Calculated properties

r2SCAN run on monoclinic Mg2TaNb3N6 (C2/m) finished: mean Bader charge (Mg) = 1.73 e, mean Bader charge (Ta) = 2.40 e, mean Bader charge (Nb) = 1.84 e, mean Bader charge (N) = -1.90 e
r2SCAN+rVV10 run on C8H20Cl4MoO2 (P21/c) finished: mean Bader charge (Mo) = 2.06 e, mean Bader charge (H) = 0.05 e, mean Bader charge (C) = 0.18 e, mean Bader charge (O) = -1.09 e, mean Bader charge (Cl) = -0.59 e
r2SCAN run on SrIr2Sn2 (P4/nmm) finished: mean Bader charge (Sr) = 1.44 e, mean Bader charge (Ir) = -1.25 e, mean Bader charge (Sn) = 0.53 e
r2SCAN run on orthorhombic CaLaNi2Al4 (Amm2) finished: mean Bader charge (Ca) = 1.35 e, mean Bader charge (La) = 1.32 e, mean Bader charge (Ni) = -2.91 e, mean Bader charge (Al) = 0.79 e
r2SCAN run on tetragonal Fe3NiAl4 (P4/mmm) finished: mean Bader charge (Fe) = -0.96 e, mean Bader charge (Ni) = -2.04 e, mean Bader charge (Al) = 1.23 e
r2SCAN+U+rVV10 run on monoclinic Ag2Cu2Cl5 (P2_1/m) finished: mean Bader charge (Ag) = 0.63 e, mean Bader charge (Cu) = 0.78 e, mean Bader charge (Cl) = -0.56 e
r2SCAN run on Mg2Co2Al (Immm) finished: mean Bader charge (Mg) = 1.55 e, mean Bader charge (Co) = -2.08 e, mean Bader charge (Al) = 1.06 e
r2SCAN run on orthorhombic Mn6FeRu (Cmmm) finished: mean Bader charge (Mn) = 0.23 e, mean Bader charge (Fe) = -0.31 e, mean Bader charge (Ru) = -1.09 e